DFT results

K<sub>2</sub>LiAgSe<sub>2</sub> (P-4m2)
functional: DFT-LDA
excess enthalpy over a mechanical mixture of P4/nmm KAgSe and P4/nmm KLiSe: -12.72 meV per atom